With r2SCAN meta-GGA, we obtain for the (11-20) surface of IrRh2Ni2Al5 (R3m) (8.3 Å film) a vacuum work function of 4.97 eV.